Simulation summary

Calculations on the reaction O-Sn(NMe2)3* + O3 → O-Sn(NMe2)2(NMeCH2-OOOH)* (oxidant's insertion; following O-H* + Sn(NMe2)4 → O-Sn(NMe2)3* + HNMe2; the grafted Sn is bonded to one O of the surface) on silanol-terminated SiO2(101) in the α-cristobalite structure, αOH = 4.9 OH/nm² (single silanols only) (in-plane supercell area 1.63 nm²) with r²SCAN+rVV10 yield a zero-point energy correction to the transition-state energy relative to the separated reactants of -0.09 eV and a ΔZPE of reaction (separated reactants → product) of 0.14 eV.

With r²SCAN+rVV10, we obtain for the reaction Mg-O + H2O → Mg-OH + H-O of one molecule with one Mg-O bond in amorphous MgSiO3 (at one 3.04 Å bond picked as typical, with the attacked Mg bonded to 5 O, and the leaving O to 2 Si at angles of 77° and 149° to the bond) (remark: a learned potential made the glass; other bonds change too; the attacked bond doesn't fully break; counted from a lower form of the glass) a transition-state ΔZPE with respect to the free molecule and the bare glass of 0.07 eV and a ZPE(products) − ZPE(free reactant molecule) − ZPE(empty glass) of 0.10 eV.

Calculations on the reaction B-C + H2 → B-H + H-C of one molecule with one B-C bond in amorphous SiBCN with 8 at.% H (Si28B24N54C8H10 model) (one representative reaction site, r(B–C) = 1.57 Å, first shell of attacked B: 2 N + 1 C, of leaving C: 2 B + 2 Si, at 108°, 113° and 114° from the C–B bond) with r²SCAN+rVV10 (remark: the glass is a bond-switching model; other bonds change too; this glass's gap and easiest reactions may be those of defects) yield a transition-state ΔZPE with respect to the free molecule and the bare glass of 0.17 eV.

Calculations on the reaction Al-O + CH3OH → Al-OCH3 + H-O of one molecule with one Al-O bond in amorphous Al2O3 network (one representative scissile bond (1.81 Å), attacked Al centre bound to 4 O, leaving-group O bound to 4 Al at 105°, 106° and 109° to the scissile bond) with r²SCAN+rVV10 (remark: a learned potential made the glass; other bonds change too; includes a lasting rearrangement of the glass; a higher saddle may lie on the way) yield a transition-state ΔZPE with respect to the free molecule and the bare glass of 0.10 eV.

Calculations on the reaction C5H13O3Si* + H2O → C5H14O3Si + OH* at a full inhibitor layer of trimethoxy(propyl)silane (bound by Si(nPr)(OMe)3 + H* → SiC5H13O2* + CH4O; 2.0 per nm²) on a-TiO2 with a surface OH coverage of 4.1 per nm² (in-plane cell area 1.46 nm²) with r²SCAN+rVV10 (remark: one patch of a glass that a learned potential made; the reference surface relaxed to a lower form) yield a zero-point energy correction to the transition-state energy relative to the separated reactants of 0.02 eV.

Calculations on the reaction Zn-O + H2O → Zn-OH + H-O of one molecule with one Zn-O bond in amorphous InGaZnO4 network (one Zn–O bond (2.05 Å, chosen for a low saddle-point energy), Zn under attack 4-fold coordinated by O, leaving O shared by 2 Ga and 2 Zn at 99°, 113° and 126° to the bond) with r²SCAN+rVV10 (remark: a learned potential made the glass; other bonds change too; rough, as the saddle's unstable mode wasn't resolved) yield a transition-state ΔZPE with respect to the free molecule and the bare glass of 0.06 eV.

Calculations on the etch step COF2(g) → COF (on 1 Mg and 1 O) + F (on 2 Mg) (COF2 breaking its C-F bond) on clean MgO(100) (A_cell = 1.41 nm²) with r²SCAN+rVV10 (remark: the saddle covers only a later part of the step; the saddle may be that of another motion) yield a ZPE correction to the transition-state energy relative to the separated reactants of 0.03 eV.

With r²SCAN+rVV10, we obtain for the reaction Si-C + NH3 → Si-NH2 + H-C of one molecule with one Si-C bond in hydrogenated amorphous silicon carbonitride (SiCN:H) with 39% H (modelled as Si36N22C28H54) (at one 1.85 Å bond picked as typical, with the attacked Si bonded to 1 H, 1 N and 2 C, and the leaving C to 1 H and 3 Si at angles of 106°, 110° and 116° to the bond) (remark: the glass is a bond-switching model; other bonds change too) a transition-state ΔZPE with respect to the free molecule and the bare glass of -0.04 eV.